Calculated properties

formula	theory	remark	result
individual Cu ad-atom on Cu(100) whose topmost layer has one in four atoms replaced by Ga	transition-state theory on PBEsol with r2SCAN+rVV10's prefactor	not checked against measurements; the added element's arrangement is assumed; the prefactor is assumed, and may be tenfold off	site-exchange rate per path with a top-layer atom, 25 °C 1300 s⁻¹; site-exchange rate per path with a top-layer atom, 100 °C 100000 s⁻¹; site-exchange rate per path with a top-layer atom, 250 °C 1.5e+07 s⁻¹; site-exchange rate per path with a top-layer atom, 400 °C 2.4e+08 s⁻¹
single Ru adatom on the Mo_0.75Cu_0.25 top layer of Mo(110)	transition-state theory on r2SCAN+rVV10	not checked against measurements; the added element's arrangement is assumed; the prefactor is assumed, and may be tenfold off	site-exchange rate per path with a top-layer atom, 25 °C 2.5e-06 s⁻¹; site-exchange rate per path with a top-layer atom, 100 °C 0.0096 s⁻¹; site-exchange rate per path with a top-layer atom, 250 °C 120 s⁻¹; site-exchange rate per path with a top-layer atom, 400 °C 22000 s⁻¹
individual Mo atom on the (111) surface of Al	transition-state theory on RPBE with r2SCAN+rVV10's prefactor	the same calculation in r2SCAN+rVV10 missed its lab check on barriers; a lower route may have been missed; a lower site may have been missed; functionals disagree on its spin; the prefactor is assumed, and may be tenfold off; only a scale, as the barrier is under 3 kT	site-exchange rate per path with a top-layer atom, 400 °C 3.3e+11 s⁻¹
a single Mo adatom on Au(100)	transition-state theory on r2SCAN+rVV10	this method missed its lab check on barriers; the adatom is metastable, as it's lower once it enters or rearranges the surface; functionals disagree on its spin; the prefactor is assumed, and may be tenfold off	site-exchange rate per path with a top-layer atom, 25 °C 4.7e+08 s⁻¹; site-exchange rate per path with a top-layer atom, 100 °C 2.8e+09 s⁻¹; site-exchange rate per path with a top-layer atom, 250 °C 2.1e+10 s⁻¹; site-exchange rate per path with a top-layer atom, 400 °C 6.6e+10 s⁻¹
single Cu adatom on the W_0.75Sb_0.25 top layer of W(110)	transition-state theory on PBEsol with r2SCAN+rVV10's prefactor	not checked against measurements; the added element's arrangement is assumed; the prefactor is assumed, and may be tenfold off	site-exchange rate per path with a top-layer atom, 25 °C 0.00025 s⁻¹; site-exchange rate per path with a top-layer atom, 100 °C 0.43 s⁻¹; site-exchange rate per path with a top-layer atom, 250 °C 2100 s⁻¹; site-exchange rate per path with a top-layer atom, 400 °C 240000 s⁻¹
individual Ir ad-atom on Ir(111) whose topmost layer has one in four atoms replaced by Pd	transition-state theory on PBEsol with r2SCAN+rVV10's prefactor	not checked against measurements; the added element's arrangement is assumed; the prefactor is assumed, and may be tenfold off	site-exchange rate per path with a top-layer atom, 25 °C 2.6e-16 s⁻¹; site-exchange rate per path with a top-layer atom, 100 °C 1.1e-10 s⁻¹; site-exchange rate per path with a top-layer atom, 250 °C 0.00031 s⁻¹; site-exchange rate per path with a top-layer atom, 400 °C 1.1 s⁻¹
individual Ir adatom on Ti(0001) at +3% (tensile) in-plane biaxial strain	transition-state theory on r2SCAN+rVV10 with PBEsol's prefactor	not checked against measurements; the program warned about an electronic state; the prefactor is assumed, and may be tenfold off	site-exchange rate per path with a top-layer atom, 25 °C 0.00015 s⁻¹; site-exchange rate per path with a top-layer atom, 100 °C 0.27 s⁻¹; site-exchange rate per path with a top-layer atom, 250 °C 1400 s⁻¹; site-exchange rate per path with a top-layer atom, 400 °C 160000 s⁻¹
single Mo adatom on the Ta_0.75Sn_0.25 top layer of Ta(110)	transition-state theory on RPBE with r2SCAN+rVV10's prefactor	not checked against measurements; the added element's arrangement is assumed; the prefactor is assumed, and may be tenfold off	site-exchange rate per path with a top-layer atom, 25 °C 0.18 s⁻¹; site-exchange rate per path with a top-layer atom, 100 °C 100 s⁻¹; site-exchange rate per path with a top-layer atom, 250 °C 140000 s⁻¹; site-exchange rate per path with a top-layer atom, 400 °C 7.6e+06 s⁻¹
Pt adatom on Pt(110)	transition-state theory on PBEsol	the same calculation in r2SCAN+rVV10 missed its lab check on barriers; the prefactor is assumed, and may be tenfold off	site-exchange rate per path with a top-layer atom, 25 °C 0.0041 s⁻¹; site-exchange rate per path with a top-layer atom, 100 °C 3.7 s⁻¹; site-exchange rate per path with a top-layer atom, 250 °C 8800 s⁻¹; site-exchange rate per path with a top-layer atom, 400 °C 650000 s⁻¹
single W adatom on the Ru_0.75Si_0.25 top layer of Ru(0001)	transition-state theory on PBEsol	not checked against measurements; the added element's arrangement is assumed; the prefactor is assumed, and may be tenfold off	site-exchange rate per path with a top-layer atom, 25 °C 0.12 s⁻¹; site-exchange rate per path with a top-layer atom, 100 °C 57 s⁻¹; site-exchange rate per path with a top-layer atom, 250 °C 63000 s⁻¹; site-exchange rate per path with a top-layer atom, 400 °C 3.1e+06 s⁻¹
single Mo adatom on the Co_0.75In_0.25 top layer of Co(0001)	transition-state theory on RPBE	not checked against measurements; the adatom is metastable, as it's lower once it enters or rearranges the surface; the added element's arrangement is assumed; the prefactor is assumed, and may be tenfold off	site-exchange rate per path with a top-layer atom, 25 °C 9.6e-09 s⁻¹; site-exchange rate per path with a top-layer atom, 100 °C 0.00012 s⁻¹; site-exchange rate per path with a top-layer atom, 250 °C 5.5 s⁻¹; site-exchange rate per path with a top-layer atom, 400 °C 2100 s⁻¹
individual W atom on the (100) surface of Rh	transition-state theory on r2SCAN+rVV10	this method missed its lab check on barriers; the adatom is metastable, as it's lower once it enters or rearranges the surface; the program warned about an electronic state; the prefactor is assumed, and may be tenfold off	site-exchange rate per path with a top-layer atom, 25 °C 0.30 s⁻¹; site-exchange rate per path with a top-layer atom, 100 °C 120 s⁻¹; site-exchange rate per path with a top-layer atom, 250 °C 100000 s⁻¹; site-exchange rate per path with a top-layer atom, 400 °C 4.5e+06 s⁻¹